cubic Au3Bi4Pr3 (I-43d), neutral missing Bi atom (v_{Bi}), Bi-rich conditions / r²SCAN+rVV10 (remark: ends as Au on Bi's site beside a vacancy of Au) / energy of formation: 1.82 eV
triclinic CsSe3Sn (P-1), As-for-Se substitution (As_{Se}), Wyckoff 2i, x = 0.19, y = 0.62, z = 0.61, growth conditions giving the defect its lowest formation energy / r²SCAN+rVV10 with HSE06 band edges / formation energy (charge +1, Fermi level at VBM): 0.17 eV / formation energy (charge 0, Fermi level at VBM): 1.06 eV / formation energy (charge -1, Fermi level at VBM): 2.43 eV
La2NiO4 (I4/mmm), (101) surface, ending in O over La, from the bulk band edges / r²SCAN+U / ionisation energy: 3.64 eV
ordered inverse spinel magnesium gallate (P4122), N-for-O substitution (N_{O}), crystallographic site 8d, x/a = 0.26, y/b = 0.49, z/c = 0.99 / r²SCAN with HSE06 band edges / E_ZPL (hole capture, initial charge -1): 2.57 eV / Franck–Condon shift for hole capture at charge -1: 1.06 eV / mean phonon energy Eph for capture of a hole by the -1 charge state: 59 meV / lower bound on the HR factor for hole capture at charge -1: 17.8 / ΔEb (classical, nonradiative hole capture, q = -1): 0.54 eV / free-to-bound emission peak (radiative hole capture, initial q = -1): 1.51 eV
Mo(Se1−xOx)2 (x = 0.0285) (R3m), random alloy / r²SCAN+rVV10 / heat of formation: -0.78 eV atom⁻¹
orthorhombic Ag3PS4 (silver thiophosphate) (Pmn21), missing Ag atom (v_{Ag}), 4b (0.22 0.3 0.45), allowed μi giving the lowest defect E_form / r²SCAN with HSE06 band edges / formation energy (charge 0, Fermi level at VBM): 0.69 eV / formation energy (charge -1, Fermi level at VBM): 0.82 eV
BaMo4O8(PO4)2 (I-42m), K on Ba's site, in the growth that favours it most / r²SCAN with HSE06 band edges (remark: further charges may be stable) / formation energy (charge 0, Fermi level at VBM): 0.46 eV / formation energy (charge -1, Fermi level at VBM): 1.94 eV
tetragonal As4CdGe2Mg (I-4), vanadium-for-Mg substitution / r²SCAN+rVV10 with HSE06 band edges (remark: further charges may be stable) / trap level Et − Ev (+/0): 0.61 eV / trap depth Ec − Et (+/0): 0.50 eV
Ag2InGaS4 (I-4), (110) surface, ending in AgGaS2 over S, from the bulk band edges / r2SCAN / ionisation energy: 6.05 eV
cubic scandium oxide, complex formed by a Mg-for-Sc substitution and a missing Sc atom (Mg_{Sc}–v_{Sc}) / HSE06 (remark: Mg_Sc–v_Sc(-4) may not be converged) / metastable trap level Et − Ev (3-/4-): 2.12 eV / metastable trap depth Ec − Et (3-/4-): 3.57 eV
celestine (strontium sulfate), F-for-O substitution (F_{O}), Wyckoff position 4c at (0.2, 0.25, 0.54), growth conditions giving the defect its lowest formation energy / r²SCAN with HSE06 band edges / energy of defect formation with the Fermi level at the gap centre: 0.75 eV
AgCd2InSe4 (I-42m), (001) surface, ending in half a plane of Cd over 2 Se / r²SCAN+rVV10 / specific surface energy: 0.54 J/m2
Mo(Se1−xTex)2 (x = 0.0605) (R3m), random alloy / HSE06 / calculated Eg (with SOC): 1.39 eV / calculated direct band gap: 1.86 eV / calculated bandgap bowing coefficient b: -0.12 eV
hexagonal BSi2Ti6 (P-62m), dilute Fe solute / r2SCAN (remark: it replaces Ti; with a chemical potential of -0.11 eV for the replaced atom) / ΔH_sol (elemental solute reference): 0.59 eV
NaBaPdH3 (P63/mmc), Na vacancy / r²SCAN with HSE06 band edges / number of unpaired electrons in the +1 charge state: 0.00 / number of unpaired electrons in the 0 charge state: 1 / number of unpaired electrons in the -1 charge state: 0.00
monoclinic Ge2Ir (C2/m), (010) facet, top layer half a plane of Ge2Ir, then Ge2Ir / r2SCAN / work function: 4.65 eV
tetragonal Al2MnTe4 (I-42m), (001) facet, top layer half a plane of Mn, then 2 Te, from the bulk band edges / r²SCAN+rVV10 / ionisation energy: 5.92 eV
orthorhombic In2S3 (indium sulfide) (Cmc21) / r²SCAN+rVV10 / exfoliation energy per unit area: 18.2 meV/Å² / exfoliation energy: 46 meV atom⁻¹ / monolayer E_vac − E_VBM: 7.11 eV / E_vac − E_CBM (monolayer): 4.76 eV
AgAlSeS (Cc), Se on S's site, in the growth that favours it most / r²SCAN with HSE06 band edges / energy of defect formation with the Fermi level at the gap centre: 0.01 eV
zinc-blende silicon carbide, Rh-for-Si substitution (Rh_{Si}) / HSE06 (remark: further charges may be stable) / trap level Et − Ev (+/0): 1.70 eV / trap depth Ec − Et (+/0): 0.53 eV / trap level Et − Ev (0/-): 2.17 eV / trap depth Ec − Et (0/-): 0.06 eV
zinc-blende Si0.5Ge0.5, complex formed by a Ga-for-Si substitution and a P-for-Ge substitution (Ga_{Si}–P_{Ge}), ordered alloy / HSE06 / total magnetic moment in charge state 0: 0 μ_B
monoclinic BaO8TeV2 (P21/c), Te-on-Ba antisite defect (Te_{Ba}) / r²SCAN with HSE06 band edges (remark: From another starting structure this defect rearranged the whole cell, so a lower form exists, its energies are upper limits, and its levels may be wrong) / trap level Et − Ev (4+/2+): 1.04 eV / trap depth Ec − Et (4+/2+): 2.84 eV / trap level Et − Ev (2+/+): 2.04 eV / trap depth Ec − Et (2+/+): 1.84 eV
AgInxGa1−xSe2 (x = 0.875) (I-42d), random alloy / r²SCAN+rVV10 / mean nearest-neighbor In–Se bond distance: 2.60 Å / mean nearest-neighbor Ga–Se bond distance: 2.43 Å
monoclinic P3Sr (C2/m) / r2SCAN / closest P–P contact distance: 2.19 Å / shortest Sr–P bond length: 3.04 Å